{"formula": "orthorhombic RbGdMnTe3", "sg": "Cmcm", "xc": "r²SCAN", "average on-site plus induced spin moment μs per Gd [μ_B]": 6.99, "average on-site plus induced spin moment μs per Mn [μ_B]": 4.85}